With harmonic transition-state theory on RPBE//rev-vdW-DF2, we obtain for the elementary step HCOOH* → HCOO* + H* on CO-covered Rh(111) with 9.9 preadsorbed CO per nm² (periodic surface cell of 1.01 square nanometres) (remark: the barrier may be too high, as the path starts above the reactants' lowest state; any barrier to entering the layer is left out) a log10 of the reaction probability per collision from the gas (300 °C, if the layer doesn't block it) of -15.4.

With RPBE//rev-vdW-DF2, we obtain for the elementary step NH2* → NH* + H* at the Al/Co-terminated (110) surface of CoAl (remark: not checked against measurements) a reaction energy (each species adsorbed separately) of -0.46 eV.

With ωB97X-D3(BJ), we obtain for the exchange reaction WF6(g) + AlI3(g) → WF5I(g) + AlFI2(g) a reaction entropy at 298 K and 1 bar of 28.0 J/(mol K) and a zero-point contribution to the reaction enthalpy of -1.1 kJ/mol.

With RPBE + harmonic transition-state theory on rescaled rev-vdW-DF2 geometries and vibrations, we obtain for outward diffusion of B at the Pt(111) surface (2.1 B atoms/nm², from its most stable site up to 2.15 Å deep to that on the surface) (remark: not checked against measurements) a log10 of the rate constant in s⁻¹ (200 °C) of 7.1, a log10 of the rate constant in s⁻¹ (300 °C) of 8.2 and a log10 of the rate constant in s⁻¹ (400 °C) of 9.0.